Formula, Space group, Theory, Remark, Result
AgAuF6, P312, r2SCAN meta-GGA, signs depend on the cell's orientation, linear electrooptic coefficient r22 (electronic only) 24.5 pm/V; linear electrooptic coefficient r41 (electronic only) 0.00 pm/V
CdCu2S3SeSi, Cm, r2SCAN meta-GGA, signs depend on the cell's orientation, linear electrooptic coefficient r51 (electronic only) -1.05 pm/V; linear electrooptic coefficient r13 (electronic only) -1.05 pm/V; linear electrooptic coefficient r42 (electronic only) 0.22 pm/V; linear electrooptic coefficient r23 (electronic only) 0.23 pm/V; linear electrooptic coefficient r11 (electronic only) -0.38 pm/V; linear electrooptic coefficient r33 (electronic only) -0.63 pm/V
BaSrY4O8, Pmc21, r2SCAN meta-GGA, signs depend on the cell's orientation, linear electrooptic coefficient r33 (electronic only) -0.04 pm/V; linear electrooptic coefficient r23 (electronic only) 0.02 pm/V; linear electrooptic coefficient r13 (electronic only) 0.01 pm/V; linear electrooptic coefficient r51 (electronic only) 0.01 pm/V; linear electrooptic coefficient r42 (electronic only) 0.02 pm/V
BaTe3, P-42_1m, r2SCAN and r2SCAN+rVV10, signs depend on the cell's orientation, linear electrooptic coefficient r63 (electronic only) 1.85 pm/V; linear electrooptic coefficient r41 (electronic only) 1.55 pm/V
O5Ta2, Cm, r2SCAN meta-GGA, signs depend on the cell's orientation, linear electrooptic coefficient r33 (electronic only) -0.45 pm/V; linear electrooptic coefficient r11 (electronic only) -0.25 pm/V; linear electrooptic coefficient r51 (electronic only) -0.23 pm/V; linear electrooptic coefficient r62 (electronic only) -0.01 pm/V; linear electrooptic coefficient r13 (electronic only) -0.22 pm/V; linear electrooptic coefficient r21 (electronic only) 0.00 pm/V
γ-F2Sn, -, r2SCAN meta-GGA, signs depend on the cell's orientation, linear electrooptic coefficient r41 (electronic only) 0.00 pm/V
cubic ClCsO4, -, r2SCAN meta-GGA, signs depend on the cell's orientation, linear electrooptic coefficient r41 (electronic only) 0.30 pm/V
MgZnS2, P-4m2, r2SCAN meta-GGA, signs depend on the cell's orientation, linear electrooptic coefficient r13 (electronic only) 0.79 pm/V; linear electrooptic coefficient r51 (electronic only) 0.81 pm/V
MgIn2SnO6, R3, r2SCAN meta-GGA, signs depend on the cell's orientation, linear electrooptic coefficient r13 (electronic only) 0.04 pm/V; linear electrooptic coefficient r33 (electronic only) 0.50 pm/V; linear electrooptic coefficient r11 (electronic only) -0.30 pm/V; linear electrooptic coefficient r22 (electronic only) -0.11 pm/V; linear electrooptic coefficient r51 (electronic only) 0.04 pm/V; linear electrooptic coefficient r41 (electronic only) 0.00 pm/V
wurtzite ClLi, -, r2SCAN meta-GGA, signs depend on the cell's orientation, linear electrooptic coefficient r33 (electronic only) 0.36 pm/V; linear electrooptic coefficient r13 (electronic only) -0.08 pm/V; linear electrooptic coefficient r51 (electronic only) -0.08 pm/V
ordered ZnTe0.25Se0.5S0.25, I-42m, r2SCAN meta-GGA, signs depend on the cell's orientation, linear electrooptic coefficient r63 (electronic only) -2.26 pm/V; linear electrooptic coefficient r41 (electronic only) -2.24 pm/V
BaGaNO, Pca2_1, r2SCAN meta-GGA, signs depend on the cell's orientation, linear electrooptic coefficient r33 (electronic only) 1.43 pm/V; linear electrooptic coefficient r42 (electronic only) -0.49 pm/V; linear electrooptic coefficient r13 (electronic only) -0.52 pm/V; linear electrooptic coefficient r23 (electronic only) -0.48 pm/V; linear electrooptic coefficient r51 (electronic only) -0.50 pm/V
CuPt-ordered GaAs0.5P0.5, -, r2SCAN meta-GGA, signs depend on the cell's orientation, linear electrooptic coefficient r33 (electronic only) -2.80 pm/V; linear electrooptic coefficient r22 (electronic only) 1.99 pm/V; linear electrooptic coefficient r13 (electronic only) 1.42 pm/V; linear electrooptic coefficient r51 (electronic only) 1.42 pm/V
ordered AgGaSe0.5S1.5, C2, r2SCAN meta-GGA, signs depend on the cell's orientation, linear electrooptic coefficient r32 (electronic only) -1.63 pm/V; linear electrooptic coefficient r43 (electronic only) -1.66 pm/V; linear electrooptic coefficient r12 (electronic only) 1.14 pm/V; linear electrooptic coefficient r52 (electronic only) -1.27 pm/V; linear electrooptic coefficient r61 (electronic only) 1.11 pm/V; linear electrooptic coefficient r41 (electronic only) -1.21 pm/V
P2Sr2Zn, Cmc2_1, r2SCAN and r2SCAN+rVV10, signs depend on the cell's orientation, linear electrooptic coefficient r13 (electronic only) 0.03 pm/V; linear electrooptic coefficient r23 (electronic only) -0.42 pm/V; linear electrooptic coefficient r42 (electronic only) -0.40 pm/V; linear electrooptic coefficient r33 (electronic only) 0.59 pm/V; linear electrooptic coefficient r51 (electronic only) 0.03 pm/V
BaTi2O5, C2, r2SCAN meta-GGA, signs depend on the cell's orientation, linear electrooptic coefficient r43 (electronic only) -0.42 pm/V; linear electrooptic coefficient r22 (electronic only) -1.59 pm/V; linear electrooptic coefficient r61 (electronic only) -0.47 pm/V; linear electrooptic coefficient r41 (electronic only) -0.03 pm/V; linear electrooptic coefficient r12 (electronic only) -0.47 pm/V; linear electrooptic coefficient r32 (electronic only) -0.44 pm/V
HfSnO4, I-4m2, r2SCAN meta-GGA, signs depend on the cell's orientation, linear electrooptic coefficient r51 (electronic only) 0.03 pm/V; linear electrooptic coefficient r13 (electronic only) 0.03 pm/V
SiO2, Cmc21, r2SCAN meta-GGA, signs depend on the cell's orientation, linear electrooptic coefficient r13 (electronic only) -0.02 pm/V; linear electrooptic coefficient r42 (electronic only) 0.12 pm/V; linear electrooptic coefficient r33 (electronic only) -0.11 pm/V; linear electrooptic coefficient r51 (electronic only) -0.02 pm/V; linear electrooptic coefficient r23 (electronic only) 0.12 pm/V
ClO4PbRe, Pmn2_1, r2SCAN meta-GGA, signs depend on the cell's orientation, linear electrooptic coefficient r51 (electronic only) 0.58 pm/V; linear electrooptic coefficient r33 (electronic only) 0.10 pm/V; linear electrooptic coefficient r42 (electronic only) 0.18 pm/V; linear electrooptic coefficient r23 (electronic only) 0.17 pm/V; linear electrooptic coefficient r13 (electronic only) 0.54 pm/V
S5SnSr4, I4, r2SCAN and r2SCAN+rVV10, signs depend on the cell's orientation, linear electrooptic coefficient r33 (electronic only) -1.46 pm/V; linear electrooptic coefficient r51 (electronic only) -0.51 pm/V; linear electrooptic coefficient r13 (electronic only) -0.54 pm/V; linear electrooptic coefficient r41 (electronic only) 0.00 pm/V
N6Zn, C2, r2SCAN meta-GGA, signs depend on the cell's orientation, linear electrooptic coefficient r22 (electronic only) -0.75 pm/V; linear electrooptic coefficient r43 (electronic only) -0.04 pm/V; linear electrooptic coefficient r52 (electronic only) 0.03 pm/V; linear electrooptic coefficient r12 (electronic only) 0.87 pm/V; linear electrooptic coefficient r63 (electronic only) 0.02 pm/V; linear electrooptic coefficient r41 (electronic only) 0.03 pm/V
AgAlP2S6, Fdd2, r2SCAN meta-GGA, signs depend on the cell's orientation, linear electrooptic coefficient r13 (electronic only) 0.27 pm/V; linear electrooptic coefficient r33 (electronic only) -0.72 pm/V; linear electrooptic coefficient r51 (electronic only) 0.20 pm/V; linear electrooptic coefficient r23 (electronic only) -0.37 pm/V; linear electrooptic coefficient r42 (electronic only) -0.32 pm/V
10H-SZn, -, r2SCAN meta-GGA, signs depend on the cell's orientation, linear electrooptic coefficient r33 (electronic only) -1.56 pm/V; linear electrooptic coefficient r51 (electronic only) 0.74 pm/V; linear electrooptic coefficient r13 (electronic only) 0.74 pm/V
As2Mg, I4_122, r2SCAN meta-GGA, signs depend on the cell's orientation, linear electrooptic coefficient r41 (electronic only) 0.00 pm/V
As4Ca3P2Sr3, P-62m, r2SCAN and r2SCAN+rVV10, signs depend on the cell's orientation, linear electrooptic coefficient r11 (electronic only) -0.48 pm/V
Ag2Cs2Te4Zr, C222, r2SCAN and r2SCAN+rVV10, signs depend on the cell's orientation, linear electrooptic coefficient r41 (electronic only) -1.09 pm/V; linear electrooptic coefficient r52 (electronic only) -0.95 pm/V; linear electrooptic coefficient r63 (electronic only) -1.07 pm/V
CaMg2O6W, R3, r2SCAN meta-GGA, signs depend on the cell's orientation, linear electrooptic coefficient r33 (electronic only) -0.97 pm/V; linear electrooptic coefficient r22 (electronic only) 0.77 pm/V; linear electrooptic coefficient r13 (electronic only) -0.13 pm/V; linear electrooptic coefficient r51 (electronic only) -0.14 pm/V; linear electrooptic coefficient r11 (electronic only) -0.08 pm/V; linear electrooptic coefficient r41 (electronic only) 0.00 pm/V
O7Ti2Zn3, Cmc2_1, r2SCAN meta-GGA, signs depend on the cell's orientation, linear electrooptic coefficient r33 (electronic only) 1.67 pm/V; linear electrooptic coefficient r42 (electronic only) 0.58 pm/V; linear electrooptic coefficient r23 (electronic only) 0.58 pm/V; linear electrooptic coefficient r13 (electronic only) 0.60 pm/V; linear electrooptic coefficient r51 (electronic only) 0.58 pm/V
Lu3Y13O24, C2, r2SCAN meta-GGA, signs depend on the cell's orientation, linear electrooptic coefficient r12 (electronic only) 0.05 pm/V; linear electrooptic coefficient r32 (electronic only) -0.07 pm/V; linear electrooptic coefficient r61 (electronic only) 0.05 pm/V; linear electrooptic coefficient r43 (electronic only) -0.07 pm/V; linear electrooptic coefficient r22 (electronic only) 0.02 pm/V; linear electrooptic coefficient r41 (electronic only) 0.00 pm/V
LiGaSi, F-43m, r2SCAN meta-GGA, signs depend on the cell's orientation, linear electrooptic coefficient r41 (electronic only) -0.74 pm/V
AgMg2InSe4, I-42m, r2SCAN and r2SCAN+rVV10, signs depend on the cell's orientation, linear electrooptic coefficient r63 (electronic only) 1.47 pm/V; linear electrooptic coefficient r41 (electronic only) 1.51 pm/V
CaNb2F12, C2, r2SCAN and r2SCAN+rVV10, signs depend on the cell's orientation, linear electrooptic coefficient r61 (electronic only) -0.08 pm/V; linear electrooptic coefficient r22 (electronic only) 0.08 pm/V; linear electrooptic coefficient r12 (electronic only) -0.08 pm/V; linear electrooptic coefficient r41 (electronic only) 0.00 pm/V; linear electrooptic coefficient r52 (electronic only) 0.00 pm/V; linear electrooptic coefficient r32 (electronic only) 0.00 pm/V